{"formula": "Ge", "case": "Ta_Ge", "xc": "r2SCAN", "remark": "the spin is unsure", "unpaired electrons (charge 0)": 1, "local moment on the Ta atom (charge 0, in its PAW sphere) [μB]": 0.61}
{"formula": "gaseous SbH2(NHtBu)", "case": "name: (tert-butylamido)dihydridoantimony", "xc": "binary-encounter-Bethe (BEB) theory on G0W0 levels//ωB97X-D3(BJ)", "remark": "not checked against measurements", "total electron-impact ionization cross section at 10 eV [Å²]": 0.307, "total electron-impact ionization cross section at 12 eV [Å²]": 1.11, "total electron-impact ionization cross section at 15 eV [Å²]": 3.46, "total electron-impact ionization cross section at 20 eV [Å²]": 8.13, "total electron-impact ionization cross section at 30 eV [Å²]": 14.5, "total electron-impact ionization cross section at 50 eV [Å²]": 19.3}
{"formula": "monoclinic HfO2", "sg": "P21/c", "case": "C on O's site next to Sc on Hf's site, charge +1, spin 1, on the O site with 3 Hf at a mean 2.08 Å, about C1 symmetry, nucleus: Sc with 6 O at 2.06 to 2.19 Å and 1 C at 2.31 Å, part of the defect, 2.31 Å from the atom with the most spin", "xc": "r²SCAN on HSE06 geometries", "remark": "the ground state is unsure", "net spin on the atom (in its Voronoi cell) [electrons]": 0.102}
{"formula": "zinc-blende SiC (3C, F-43m) with 6.25% Ti substitution on the C sublattice (3.0×10²¹ dopants/cm³)", "case": "without spin-orbit coupling, r2SCAN cell size and shape kept as before doping, periodically spaced neutral dopants, local point group 3m", "xc": "LAK on r²SCAN geometries", "remark": "not checked against measurements; the valence band edge is ill-defined", "mean energy of the Ti d level in the conduction band (above the valence band edge) [eV]": 3.92, "bottom of the Ti d level in the conduction band (above the valence band edge) [eV]": 2.64, "top of the Ti d level in the conduction band (above the valence band edge) [eV]": 6.65, "filling of the Ti d level in the conduction band [%]": 0.0, "share on Ti of the Ti d level in the conduction band [%]": 42}
{"formula": "cluster of 4 titanium atoms on adsorbate-free CoSi2(111) whose surface is a Si-Co-Si trilayer", "case": "lowest-energy geometry found, no chemical reaction with the support", "xc": "RPBE", "remark": "the same calculation in r2SCAN+rVV10 missed its lab check; the flat form isn't level", "binding energy per atom against isolated adatoms (positive if bound) [eV]": -0.90, "energy per atom relative to the bulk metal [eV]": -0.30, "binding energy per atom against free atoms (positive if bound) [eV]": 5.11, "energy to split into adsorbed clusters of 2 and 2 atoms [eV]": 0.21}
{"formula": "reaction in water in which HF, acting with H3PO4, cleaves the Si–O bond of a Si(OH)2F-OSiH3 cluster used to model SiO2", "case": "3 additional explicit water molecules, 1 M preassociated etchant, associative pathway", "xc": "ωB97M-V/SMD//B3LYP-D4", "remark": "this method missed its lab check", "electronic energy of the product complex relative to the separated reactants [kJ/mol]": -38.9}
{"formula": "amorphous SiO2 capped with amorphous Al2O3", "case": "Al atom (bonded to 5 O at 1.74 to 1.90 Å; 2.5 Å from the defect's centre; 4.8 Å into the amorphous Al2O3 from the interface) at an O vacancy (charge +2; 3.7 Å into the amorphous Al2O3 from the interface) in a stack", "xc": "HSE06", "remark": "one small model of the interface; includes a wider rearrangement of the stack", "intrinsic-atomic-orbital (IAO) charge of Al (ground state) [e]": 1.33}
{"formula": "hexagonal La2O3", "sg": "P-3m1, No. 164", "case": "nearest-neighbor Si_La–H_i pair, charge 0, Cs symmetry, local vibrational mode: the 7th highest of 7, shared by the defect's H and Si", "xc": "r2SCAN", "share of the mode's kinetic energy (on the defect's Si)": 0.29, "share of the mode's kinetic energy (on the defect's H)": 0.28, "share of the mode's kinetic energy (on an O 1.68 Å from the defect's Si)": 0.18, "share of the mode's kinetic energy (on an O 1.65 Å from the defect's Si, the highest in share of 3 such)": 0.11, "share of the mode's kinetic energy (on an O 1.65 Å from the defect's Si, the 2nd highest in share of 3 such)": 0.05, "share of the mode's kinetic energy (on an O 1.65 Å from the defect's Si, the 3rd highest in share of 3 such)": 0.05}
{"formula": "first TS of Si-N bond scission by NH3 in aqueous solution (Si(NH2)3-NH2 cluster model of silicon nitride)", "case": "3 further explicit waters, etchant at 1 mol/L, associative path; at this point: Si-N forms", "xc": "ωB97M-V/SMD//B3LYP-D4", "Si-N Wiberg bond order (bond to the leaving group)": 0.74, "intrinsic atomic orbital charge on the central Si [e]": 1.71, "intrinsic atomic orbital charge on the leaving N [e]": -1.00, "Si-N Wiberg bond order (forming bond)": 0.18}
{"formula": "a-InGaO (In:Ga = 1:1)", "case": "In atom (neighbours O at 2.06, 2.09, 2.17, 2.17 and 2.23 Å; nearest metal In at 3.09 Å; 2.61 Å from the defect) at an O vacancy (charge +2; the missing O was bonded to 3 In and 1 Ga; nearest metals In at 2.4 Å, In at 2.4 Å, Ga at 2.5 Å, In at 2.6 Å and Ga at 3.1 Å)", "xc": "r2SCAN", "remark": "such values missed their lab check, which had only other elements; a learned potential made the glass; includes a lasting rearrangement of the glass", "quadrupole coupling C_Q of ¹¹⁵In [MHz]": 281, "field-gradient asymmetry η": 0.79}
{"formula": "ferroelectric LiTaO3", "sg": "R3c, No. 161", "case": "Ag_Ta", "xc": "r2SCAN", "remark": "the spin is unsure", "local moment on the Ag atom (charge +4, in its PAW sphere) [μB]": 0.19, "local moment on the Ag atom (charge -1, in its PAW sphere) [μB]": 0.33, "local moment on the Ag atom (charge -2, in its PAW sphere) [μB]": 0.78, "local moment on the Ag atom (charge -3, in its PAW sphere) [μB]": 0.49}
{"formula": "rutile SnO2", "case": "Mo_Sn, charge +1, spin 1/2, about D2h symmetry, nucleus: O with 1 Mo at 1.95 Å and 2 Sn at 2.15 Å, 1.95 Å from the atom with the most spin, mean of 2 alike", "xc": "HSE06", "principal ¹⁷O hyperfine value (smallest in size) [MHz]": 0.40, "principal ¹⁷O hyperfine value (middle in size) [MHz]": 1.94, "principal ¹⁷O hyperfine value (largest in size) [MHz]": 5.71, "core-polarization part of the isotropic ¹⁷O hyperfine coupling [MHz]": -2.67}
{"formula": "the reaction Al(CH3)ClF* → Al(CH3)Cl* + F* on Al/Ru-terminated RuAl(110)", "xc": "optB88-vdW//rev-vdW-DF2", "remark": "the same calculation in rev-vdW-DF2 missed its lab check; no saddle was found on the path; the top lies below the separated reactants or products", "energy of the proposed path's top above the adsorbed reactant [eV]": 0.56, "energy of the proposed path's top relative to the gas-phase reactant [eV]": -1.40}
{"formula": "AlSb", "case": "Fe_i, neutral defect with 2 unpaired electrons, concentration 1 × 10²⁰ cm⁻³", "xc": "r²SCAN + T-matrix and Boltzmann transport", "remark": "this method missed its lab check; leaves out scattering by the defect's spin or reorientation", "mean phonon-defect scattering rate (0.5 THz) [ns⁻¹]": 0.034, "mean phonon-defect scattering rate (1 THz) [ns⁻¹]": 0.81, "mean phonon-defect scattering rate (1.5 THz) [ns⁻¹]": 11, "mean phonon-defect scattering rate (2 THz) [ns⁻¹]": 31, "mean phonon-defect scattering rate (3 THz) [ns⁻¹]": 58}
{"formula": "TiCpCl3 adsorbed on Al-terminated Al3Ti(110) precovered with 17.1 Al per nm²", "case": "surface cell area 1.4 nm²", "xc": "r²SCAN+rVV10//rev-vdW-DF2", "remark": "the same calculation in rev-vdW-DF2 missed its lab check on clean surfaces; may include the slab's own magnetism", "change in adsorption energy from the clean surface (positive if weaker) [eV]": 0.25}
{"formula": "the reaction RhH(CO)4* → Rh(CO)4* + H* on Rh(111) precovered with 9.9 H per nm²", "case": "1.01 nm² cell", "xc": "r²SCAN+rVV10//rev-vdW-DF2", "remark": "the same calculation in rev-vdW-DF2 missed its lab check on clean surfaces' barriers; the slab's lower magnetic state isn't used; the clean surface's value is doubtful", "energy of the transition state less that on the clean surface, both relative to the gas [eV]": 0.39}
{"formula": "reaction Ru(cymene)(chd)* → Ru(cymene)* + chd* on Ru(10-15) precovered with 5.9 NH per nm²", "case": "1.69 nm² cell, chd: 1,3-cyclohexadiene, cymene: p-cymene", "xc": "rev-vdW-DF2", "remark": "this method missed its lab check on clean surfaces' barriers; the layer rearranges into a higher form than its reference, and a lower one may exist; the search may have missed a lower arrangement of the layer", "energy of the transition state relative to the gas-phase reactant [eV]": -2.16, "energy of the transition state less that on the clean surface, both relative to the gas [eV]": 3.02}
{"formula": "CdTe", "sg": "F-43m, No. 216", "case": "aluminum on the cadmium sublattice at the Te-core 30° Shockley partial dislocation, dislocation with b = 1/6⟨112⟩ and u = ⟨110⟩ on the (111) slip plane, lowest-energy core found, one defect per 18.5 Å of dislocation", "xc": "dielectric-dependent r²SCAN hybrid on r²SCAN geometries", "remark": "the same calculation in r2SCAN missed its lab check in Si; includes the potential of a charged line, which depends on the cell", "binding energy to the dislocation (positive if they attract, charge +1) [eV]": 0.55}
{"formula": "tetragonal (P42/nmc) Hf0.5Zr0.5O2 with Sc on 3.12% of the cation sites and H on 1.56% of the anion sites", "case": "stress-free, one quasi-random Zr16Hf15ScO63H cell", "xc": "HSE06", "remark": "not checked against measurements", "computed band gap (counting any defect levels) [eV]": 5.62}
{"formula": "bare (-111) surface of the monoclinic polymorph of ZrO2", "case": "ordered monolayer of the phosphonic acid C6H2F5O3P (R-PO(OH)2 → RPO3H* + H*, R = pentafluorophenyl, H* on a surface anion), areal density 2.25 nm⁻², 1-molecule supercell", "xc": "rev-vdW-DF2", "remark": "this kind of calculation missed its lab check; such changes were mostly too negative; protons moved, so the layer isn't quite the equation's product", "change in work function on coating (the step in the vacuum level, with no band bending) [eV]": 0.14}
{"formula": "adsorbate-free (100) surface of Si0.5Ge0.5 with p(2×2)-ordered tilted dimers", "case": "C atom (bonded to H and 2 C, and to Si of the surface) of intact adsorbed RuCp2, adsorbed at an areal density of 0.82/nm²", "xc": "PBEsol ΔSCF on r²SCAN+rVV10 geometries", "remark": "its lab check passed, but had no case like this; one random arrangement of the alloy; partly dissociated, with a bond stretched by over 18%", "core-level C 1s binding energy (from the vacuum level of the adsorbate-free surface, calibrated to one measured line) [eV]": 289.31}
{"formula": "Ga vacancy near the pseudomorphic Al0.25Ga0.75N/GaN(0001) interface", "case": "Ga-polar (0001) GaN/Al0.25Ga0.75N interface 1, 4.2 Å into the Al0.25Ga0.75N, site with 4 N bonds", "xc": "r2SCAN", "remark": "one site in one model; the defect moves or rebonds away from this site; not converged with the cell's size; the same calculation in HSE06 missed its lab check", "transition level above valence band of GaN (+3/0) [eV]": 0.05}
{"formula": "CaCuSn", "sg": "Imm2", "case": "r2SCAN structure, axes a < c < b", "xc": "r2SCAN", "ballistic conductance per area (across the (001) plane) [×10¹⁵ S/m²]": 0.216, "ballistic conductance per area (across the (100) plane) [×10¹⁵ S/m²]": 0.387, "ballistic conductance per area (across the (010) plane) [×10¹⁵ S/m²]": 0.217, "ballistic conductance per area (across the (110) plane) [×10¹⁵ S/m²]": 0.382, "ballistic conductance per area (across the (101) plane) [×10¹⁵ S/m²]": 0.351, "ballistic conductance per area (across the (011) plane) [×10¹⁵ S/m²]": 0.219}
{"formula": "a-InGaO (In:Ga = 1:5)", "case": "O atom (bonded to 1 In and 2 Ga; 3.36 Å from the defect) at interstitial H (charge -1; as a hydroxyl; nearest metals Ga at 2.5 Å, Ga at 2.5 Å, Ga at 2.6 Å, Ga at 2.6 Å and Ga at 2.9 Å)", "xc": "r2SCAN", "remark": "such values missed their lab check; a learned potential made the glass; metals trap two of the electrons, and in HSE06 such forms are almost never as stable as charge +1; includes a lasting rearrangement of the glass", "quadrupole coupling C_Q of ¹⁷O [MHz]": 4.89, "field-gradient asymmetry η": 0.31}
{"formula": "wurtzite AlN in which Si replaces 4.17% of the cations and C replaces 4.17% of the anions", "case": "cell relaxed to zero stress, single Al46Si2C2N46 SQS, lowest-energy polarization inversion path found with no imposed uniformity, 48 f.u.", "xc": "r²SCAN+rVV10", "remark": "not checked against measurements", "switching barrier [meV per formula unit]": 91.5}
{"formula": "amorphous Nb2O5", "case": "reaction Nb-O + H2 → Nb-H + H-O of one molecule with one Nb-O bond, at one 1.86 Å bond picked as typical, with the attacked Nb bonded to 6 O, and the leaving O to 2 Nb at an angle of 145° to the bond", "xc": "r²SCAN+rVV10", "remark": "this method missed its lab check on reaction energies; a learned potential made the glass; other bonds change too; the search is unsure in glasses with a metal; reducing the cations instead may be far more favourable; the attacked bond doesn't fully break", "reaction energy (from the free gas and the empty glass, negative if favourable) [eV]": 0.91}
{"formula": "a-In–Ga–Zn–O with cation ratio In:Ga:Zn = 5:1:6", "case": "O atom (neighbours Ga at 1.90 Å (which has 4 O), Zn at 2.01 Å (4 O), In at 2.08 Å (5 O), Zn at 2.18 Å (5 O)), defect-free quenched configuration #5, spectral broadening 1 eV, measured ZnO peak used as the energy calibration standard", "xc": "r²SCAN with half a core hole", "remark": "such values missed their lab check; a learned potential made the glass", "onset of the O K-edge absorption (where the cross-section reaches 0.25 Mb) [eV]": 532.00, "centroid of the O K-edge absorption (over 528 to 548 eV) [eV]": 538.70, "peak energy of the O K-edge absorption (1st of 2 peaks) [eV]": 535.5, "peak energy of the O K-edge absorption (2nd of 2 peaks) [eV]": 539.9}
{"formula": "bixbyite In2O3", "sg": "Ia-3, No. 206", "case": "nearest-neighbor W_In–v_In pair, charge +1, spin 1/2, on the In site with 6 O at a mean 2.18 Å and the In site with 6 O at a mean 2.19 Å, about C1 symmetry, nucleus: W with 6 O at 1.78 to 2.15 Å, part of the defect, 5.44 Å from the atom with the most spin", "xc": "DD-PBE0 on HSE06 geometries", "remark": "transition-metal guests' couplings missed their lab check; this charge is never the stable one; the isotropic part lacks core polarization", "axial ¹⁸³W hyperfine coupling b (A∥ = a + 2b) [MHz]": 0.02}
{"formula": "CuAu-type InGaAs2", "case": "nearest-neighbor Sn_In–v_In pair, In and Ga in alternate (001) planes (the real alloy is mostly random), charge -2, atom: Sn with 4 As at 2.61 to 2.65 Å, part of the defect", "xc": "r2SCAN", "Bader charge of Sn (ground state) [e]": 0.77}
{"formula": "reaction SiF3-SiH(SiH3)2 + OH⁻ (Si-Si cleavage, aqueous, Si cluster model)", "case": "3 additional explicit water molecules, 1 M etchant, associative mechanism", "xc": "ωB97M-V/C-PCM//B3LYP-D4", "remark": "this method missed its lab check", "Gibbs energy of the first intermediate relative to the separated reactants (adduct, 25 °C) [kJ/mol]": -80.7, "Gibbs energy of the second transition state relative to the separated reactants (Si-Si breaks, 25 °C) [kJ/mol]": -30.8, "Gibbs energy of the second intermediate relative to the separated reactants (with the bond broken and a new group on the center, 25 °C) [kJ/mol]": -46.2, "Gibbs energy of the third intermediate relative to the separated reactants (with the bond broken and a new group on the center, 25 °C) [kJ/mol]": -25.9, "Gibbs energy of the product complex relative to the separated reactants (25 °C) [kJ/mol]": -173.6}
{"formula": "Bi on Mo's site in free-standing monolayer 2H-MoSe2", "xc": "HSE06", "remark": "the spin is unsure; such sites, shapes and spins missed their lab check", "net spin moment (charge +1) [μB]": 2}
{"formula": "low-density non-crystalline InGaZnO4 (mass density 5.53 g/cm³)", "case": "O atom (bonded to 2 Ga and 1 Zn; 2.87 Å from the defect) at interstitial H (charge +1; as a hydroxyl; nearest metals Ga at 2.3 Å, Zn at 2.3 Å, Zn at 2.7 Å, Ga at 2.8 Å and In at 3.0 Å)", "xc": "r2SCAN", "remark": "such values missed their lab check; a learned potential made the glass", "quadrupole coupling C_Q of ¹⁷O [MHz]": 5.39, "field-gradient asymmetry η": 0.28}